DFT results

PET-MAD-S 1.6+D3(BJ) (machine-learned potential) run on Na2AgCuTe2 (space group P-6m2, No. 187) finished: softest optical mode frequency at q = 0 (negative if unstable) = -38.70 1/cm
r²SCAN run on PdTl2F6 (space group Fm-3m), -0.75% uniaxial strain along [110] finished: softest optical mode frequency at q = 0 (negative if unstable) = 43.97 1/cm, average ε∞ = 2.986, static refractive index n(0) averaged over directions = 1.728